First-principles data

TiRuIrPt [Pmmm] by DFT-r2SCAN → volume per atom 14.4 Å³/atom
orthorhombic TaCrGe [Pnma] by DFT-r2SCAN → volume per atom 15.2 Å³/atom
monoclinic RhCo2Cl8 [C2/m, #12] by r2SCAN+U+rVV10 → volume per atom 21.7 Å³/atom
orthorhombic Cu<sub>2</sub>SF [Imma] by DFT-r2SCAN → volume per atom 13.9 Å³/atom